Crystal	Symmetry	Theory	Remark	Electron band mass [m_0]
hafnium disulphide	No. 166	r2SCAN+D3(BJ)	-	0.55
VTaMgO6	No. 8	PBEsol+U	doubtful	2.26
Be2MgZnGe4N8	Pm	vdW-DF2	-	0.24
AlHfNbO6	P42nm	r²SCAN	-	1.31
KCsTe3	No. 36	r²SCAN	-	0.50
In4GaP5	I-4m2	vdW-DF2	-	0.04
Mo2VTaO11	No. 160	r2SCAN+D3(BJ)	-	0.84
BeSrSbH	No. 156	r²SCAN	-	0.48